Formula & Space group & Functional & Result \\
\hline
Ni2RuIr intermetallic & Cm, no. 8 & r²SCAN & resistivity–mean free path product along the worst axis 14.9 ×10⁻¹⁶ Ω m² \\
Ba2InGa & P4/mmm & r²SCAN & resistivity–mean free path product along the worst axis 484 ×10⁻¹⁶ Ω m² \\
NbNi3Au2 & Cmmm & r²SCAN & resistivity–mean free path product along the worst axis 35.6 ×10⁻¹⁶ Ω m² \\
Ba2AgSn & P21/m & r²SCAN & resistivity–mean free path product along the worst axis 71.0 ×10⁻¹⁶ Ω m² \\
La6Bi3AsTe2 & C2/m, no. 12 & r2SCAN+rVV10 & resistivity–mean free path product along the worst axis 32.6 ×10⁻¹⁶ Ω m² \\
Sc2CoAgGa4 intermetallic & Amm2, no. 38 & r²SCAN & resistivity–mean free path product along the worst axis 29.6 ×10⁻¹⁶ Ω m² \\
Sc3NiIr2 intermetallic & P4/mmm, no. 123 & r²SCAN & resistivity–mean free path product along the worst axis 17.7 ×10⁻¹⁶ Ω m² \\
Ca4NiZn intermetallic & C2/c, no. 15 & r²SCAN & resistivity–mean free path product along the worst axis 33.3 ×10⁻¹⁶ Ω m²; degree of transport spin polarisation -1 % \\
SrFeNiAs2 (strontium iron nickel arsenide) & I-4m2, no. 119 & r²SCAN & resistivity–mean free path product along the worst axis 67.6 ×10⁻¹⁶ Ω m² \\
Fe5Co2Ni3 intermetallic & C2/m, no. 12 & r²SCAN & resistivity–mean free path product along the worst axis 12.3 ×10⁻¹⁶ Ω m²; degree of transport spin polarisation 86 % \\
YNbSn intermetallic & P4/nmm, no. 129 & r²SCAN & resistivity–mean free path product along the worst axis 46.7 ×10⁻¹⁶ Ω m²; degree of transport spin polarisation 28 % \\
La3Co2(CN)2N & I4/mmm, no. 139 & r²SCAN & resistivity–mean free path product along the worst axis 55.3 ×10⁻¹⁶ Ω m² \\